Computed values

Calculations on CaSb (space group P6_3/mmc) with r2SCAN yield a volume of 32 A^3/atom.

Calculations on Nb2BTe2 (space group P-3m1) (wavelength: 633, thickness: 10) with r2SCAN yield a C* of 7, a solar absorptivity of a planar surface of 55 %, a daylight transmittance at a film thickness of 10 nm of 28 %, a width of the photon-energy range with indefinite permittivity of 0.00 eV and a reflectance difference between polarizations at 633 nm of 4 points.

With a learned potential, harmonic, on a structure that the potential relaxed and DFT didn't, we obtain for pyrochlore Y2Ge2O7 (space group Fd-3m) a lowest Γ-point optical phonon frequency from a machine-learned potential (negative if imaginary) of 96 cm^-1, a highest Γ-point phonon frequency without LO-TO splitting (machine-learning potential) of 781 cm^-1, a lowest vibrational wavenumber among modes that double the unit cell (machine-learned force field, negative when imaginary) of 98 cm^-1, a frequency of the most unstable phonon mode with a machine-learned interatomic potential (negative, or 0 if all modes are stable) of 0 cm^-1, a highest phonon frequency from a machine-learned interatomic potential of 807 cm^-1 and an average phonon frequency from a machine-learning interatomic potential of 401 cm^-1.

With DD-r²SCANH, we obtain for LiNbO3-type magnesium titanate (space group R3c) a calculated E_gap of 5.8 eV. Measurements on MgTiO3 (geikielite, R-3) find a band gap of 3.7 eV.

With r2SCAN, we obtain for Hg24(B3O6)3(BO3)5 (space group R3) a D_calc of 7.56 g cm⁻³ and a cohesive energy (E_coh) of 4.07 eV per atom.

With HSE06, on the structure from r²SCAN, of the electrons alone, at long wavelengths, we obtain for NaB2AsO6 (space group Fdd2) a HSE06-calculated refractive-index anisotropy Δn of 0.033 and a refractive index from the HSE06 hybrid functional of 1.645.

With PBEsol, we obtain for CsLiBr2 (space group P4/nmm) a PBEsol percentage of the other modes' thermal expansion cancelled at 300 K by phonons that stiffen on expansion of 0.0 % and a (∂T/∂P)_S at 300 K from PBEsol of 35.2 K/GPa.

Calculations on Ba2GaGe3 (space group P-6m2) with r2SCAN yield a volume of 28 A^3/atom.

Calculations on BiGaSe3 (space group Cm) with r²SCAN+rVV10 yield a formation energy per atom of -0.5 eV per atom.

Calculations on pyrochlore Mn2In2O7 with r²SCAN, averaged at 300 K yield a direction-averaged hole mass of 3.36 m₀.

With r²SCAN+U, we obtain for Ni4UO5 (space group I4/m) a formation energy per atom of -1.4 eV per atom.

Calculations on Na4Pd3 (space group P6/mmm) with r2SCAN yield a magnetic moment per atom of 0.0 μ_B/atom.

Calculations on Ti2SeS2 (space group P-1) with r2SCAN yield a maximum on-site magnetic moment of 0.49 μ_B, a spontaneous magnetization of 0.00 T, an absolute value of the spin polarization at EF of 0.0 % and a magnetic energy difference ΔE = E_other − EFM (lowest-energy other order) of -11 meV per magnetic atom.

Calculations on TlBiF4 (space group P21/m) with r²SCAN+rVV10 yield a formation energy per atom of -2.4 eV per atom.

With HSE06, we obtain for indium disilicate (space group C2/m) a formation energy per atom of -2.4 eV per atom.

Calculations on RbPtTl4Te2 (space group P4/mmm) with r²SCAN+rVV10 yield a formation energy per atom of -0.4 eV per atom.